Computed values

Calculations on a neutral vacancy on the thorium sublattice in cubic thorium scandium arsenide ThSc3As4 (Pm-3m, #221) (supercell of 32 atoms) with r2SCAN meta-GGA yield a mean density of states in a window of roughly ±0.4 eV centred on EF of 0.193 states/eV per atom.
With PET-OMat-S (machine-learned potential), we obtain for In3AsSb2 (I-4m2) a volume per atom of 34.2 Å^3/atom.
With PET-OMAD-S (machine-learned potential), we obtain for In8P3As2Sb3 (Pm) a volume per atom of 29.3 Å^3/atom.
With HSE06 hybrid DFT, we obtain for a (001) film of KI (about 10 Å thick, with Na for the outermost K) a valence band maximum below the vacuum level of 6.84 eV.
Calculations on the (11-20) surface of SnCdTe2 (R-3m) (6.5 Å film) with MACE-MPA-0 (machine-learned potential) yield a surface energy per unit area of 0.30 J/m².
Calculations on phosphorus at the germanium position (2-fold site) in orthorhombic SnSi3C2Ge2 (Pmm2, #25) (+3% biaxial strain in the (001) plane (indexed on the ordered cell), 1 in 8) with GGA-PBEsol yield a mean density of states in a window of roughly ±0.4 eV centred on EF of 0.237 states/eV per atom.
With GGA-PBEsol, we obtain for the (10-10) hcp Pd surface (P63/mmc, #194) (film 9.4 angstroms in thickness) a surface energy per unit area of 1.67 J/m². In experiments on Pd (fcc, Fm-3m), the mean surface energy is 2.1 J/m².
Calculations on monoclinic BiNa2SbO4 (C2, #5) with PBEsol+D3 (remark: doubtful: it includes the strain energy of another functional's geometry) yield an E_mix (ref. NaBiO2 and NaSbO2, both C2/c) of -1.411 meV/atom.